Computed values

Within r²SCAN-D4/SMD//B3LYP-D4 with 12 explicit outer waters, the aqueous redox couple [TiF(H₂O)₅]³⁺/[TiF(H₂O)₅]²⁺, written as [TiF(H₂O)₅]³⁺ + e⁻ ⇌ [TiF(H₂O)₅]²⁺ (remark: the method's mean absolute error on like measurements is 0.30 V) is found to have a standard potential E° vs. SHE of 0.14 V.

the aqueous half-reaction [Cu(C₆H₈N₃O₂)(H₂O)₄]⁺ + e⁻ → [Cu(C₆H₈N₃O₂)(H₂O)] + 3 H₂O (ligand, in any protonation state: L-histidinate) was studied in ωB97M-V/SMD//B3LYP-D4 with no outer waters and a literature proton hydration energy (remark: this method missed its lab check; the method's mean absolute error on like measurements is 0.49 V), where its standard potential E° vs. SHE equals 0.32 V.

Within PBE0-D3(BJ)/SMD//B3LYP-D4 with 12 explicit outer waters, the aqueous half-reaction [VOF(OH)2] + 2 H2O + H⁺ + e⁻ ⇌ [VOF(OH)(H2O)3] (remark: the method's mean absolute error on like measurements is 0.19 V; a species often fell apart among outer waters; a structure keeps a stray imaginary mode) is found to have a standard potential E° vs. SHE of 0.69 V.

the aqueous half-reaction [GeF(OH)3(H2O)] + 2 H⁺ + 2 e⁻ ⇌ [GeF(OH)(H2O)2] + H2O was studied in DLPNO-CCSD(T)/CBS//B3LYP-D4 plus ωB97M-V/SMD solvation with no outer waters (remark: the same calculation in ωB97M-V/SMD missed its lab check; the method's mean absolute error on like measurements is 0.29 V), where its standard potential E° vs. SHE equals -0.17 V.